Simulation summary

Task: estimate the r2SCAN+rVV10 result for a parallel bilayer of H-WTe2 with its upper layer shifted 1/6 of the cell's long diagonal from AbA AbA stacking (sites lettered from the bottom, anions in capitals, AbA BcB is at 1/3) (remark: not checked against measurements).
Answer: energy relative to AbA BcB stacking 51.50 meV per unit cell, interlayer spacing between the facing atomic planes 3.995 Å and electrostatic potential step (vacuum above minus below) -8.1 mV

Task: estimate the r2SCAN+rVV10 result for a bilayer of MoSSe (Se-Mo-S from the bottom) on MoSSe (S-Mo-Se from the bottom) with its upper layer shifted 1/6 of the cell's long diagonal from AbA AbA stacking (at +2% biaxial strain, sites lettered from the bottom, anions in capitals, AbA BcB is at 1/3) (remark: not checked against measurements).
Answer: energy relative to AbA BcB stacking 43.70 meV per unit cell, interlayer spacing between the facing atomic planes 3.625 Å and electrostatic potential step (vacuum above minus below) -6.8 mV